At the r²SCAN level, AlB8Mg2Ta (P6/mmm, no. 191) shows an energy of formation of -0.36 eV/atom.
At the r²SCAN level, BaLa4O15Ti4 (P3c1, no. 158) shows a bulk modulus of 152 GPa.
At the r2SCAN+DMFT on the frontier bands at 600 K, paramagnetic level, cubic perovskite SrNbO3 (Pm-3m) (bands: r2scan, kelvin: 600) shows a paramagnet's gap by DMFT on the frontier bands of 0.0 eV and a mass enhancement by DMFT on the frontier bands of 1.4.
At the r2SCAN+rVV10 level, InNiY (P-62m, no. 189) shows a width of the hyperbolic range of photon energy of 0.00 eV, a chroma C* of 5, a lightness L* of 77.9, a redness a* of -4, a yellowness b* of 3 and a least plasma energy over polarisations of 3.06 eV.
According to r2SCAN+rVV10, a (100)-oriented delta-potassium hexafluoroaluminate surface (remark: perhaps lowered by a distortion) has a surface energy of 0.53 J/m2.
According to r²SCAN, NbO(AsO4) (Pnma) has a calculated band gap of 2.96 eV.
At the r2SCAN+rVV10 level, the (213) surface of La4SnBi2 (I-42d) shows a surface energy of 0.98 J/m2.
At the r2SCAN+rVV10 level, PbSeSnTe (R3m, no. 160) shows a bulk modulus of 43 GPa.
At the r²SCAN level, GeSTh (I4/mmm, no. 139) shows an energy of formation of -1.59 eV/atom.
According to r²SCAN, MoGeSi (P4/nmm) has a net moment of 0.00 μB/atom.
According to r2SCAN+rVV10, defect chalcopyrite cadmium indium selenide has a shear modulus of 16 GPa and a Young's modulus of 42 GPa.
According to r²SCAN, a (01-18)-oriented Co6Ga3GeMn6 surface (R-3m, no. 166) has a surface energy of 1.97 J/m2.